DFT results

compound & space group & case & method & remark & result \\
\hline
ordered In$_{1.5}$Ga$_{0.5}$O$_3$ & R3, rhombohedral & -2.4% biaxial strain parallel to (11$\bar{2}$0) & GGA-PBEsol & doubtful & hole effective mass (harmonic mean over directions) 1.456 mₑ \\
Ca$_3$BN$_3$ & P4/mmm, tetragonal & +2.25% axial strain in the [100] direction & GGA-PBEsol & doubtful & hole effective mass (harmonic mean over directions) 0.616 mₑ \\
AuHO & Aem2 & - & PBE+D3 & doubtful: the gap is so narrow that the bands may be inverted & hole effective mass (harmonic mean over directions) 0.443 mₑ \\
Sn2GeSi5 & Cmm2 & - & SCAN & - & hole effective mass (harmonic mean over directions) 0.158 mₑ \\
BaSrTi2O6 & I4mm & +4.5% uniaxial strain along [100], other dimensions held & GLLB-SC & doubtful & hole effective mass (harmonic mean over directions) 1.327 mₑ \\
Mg$_2$CdZnO$_4$ & Pm, monoclinic & +1.6% biaxial strain parallel to (001), zero out-of-plane strain & AM05 & - & hole effective mass (harmonic mean over directions) 0.819 mₑ; strain energy E$_s$ 5.106 meV/atom; ⟨σ$_∥$⟩ (tension positive) 3.807 GPa \\
BaPbTi$_2$O$_6$ & P4/mmm, tetragonal & - & r²SCAN+rVV10 & doubtful & hole effective mass (harmonic mean over directions) 1.067 mₑ \\
MgTiO3 & P4mm & - & LDA+U & doubtful & hole effective mass (harmonic mean over directions) 1.317 mₑ \\